cubic ordered Ga0.25Al0.75P (P-43m, #215), substitutional Zn on the Ga site, alloy with an ordered atomic arrangement / DFT (r2SCAN) / distance between Zn and its nearest neighbor P in the -1 charge state: 2.37 Å / displacement of Zn from the lattice site in charge state -1: 0.00 Å